Simulation summary

Calculations on Sr2ZnN2 (space group I4/mmm) (at 5 GPa) with DFT-PBEsol yield a relative volume variation of -5.915 %.
Calculations on PdTe2 (space group P-3m1, trigonal) (pressurized to 0.5 GPa) with DFT-PBEsol yield a relative volume variation of -0.720 %.
Calculations on LiBaAs (space group P-6m2) (at 1 GPa) with DFT-PBEsol yield a relative volume variation of -2.516 %.
Calculations on Mg3Sb2 (space group P-3m1) (at 2 GPa) with DFT-PBEsol yield a relative volume variation of -3.971 %.
Calculations on CaMg2As2 (space group P-3m1, trigonal) (pressurized to 1 GPa) with DFT-PBEsol yield a relative volume variation of -1.800 %.
Calculations on Zr2Ni (space group I4/mcm, tetragonal) (pressurized to 6 GPa) with DFT-PBEsol yield a relative volume variation of -4.185 %.
With DFT-PBEsol, we obtain for wurtzite CdSe (space group P63mc, hexagonal) (pressurized to 3 GPa) a relative volume variation of -4.974 %.
With DFT-PBEsol, we obtain for AuCu I (pressurized to 6 GPa) a relative volume variation of -3.165 %.
With DFT-PBEsol, we obtain for α-cristobalite SiO2 (space group P41212) (at 1.5 GPa) a relative volume variation of -9.780 %.
With DFT-PBEsol, we obtain for AlBP2 (space group P-4m2) (at 20 GPa) a relative volume variation of -12.56 %.
Calculations on AlH3 (space group R-3c) (at 4.5 GPa) with DFT-PBEsol yield a relative volume variation of -9.259 %.
Calculations on calcite-type ZnCO3 (pressurized to 10 GPa) with DFT-PBEsol yield a relative volume variation of -6.601 %.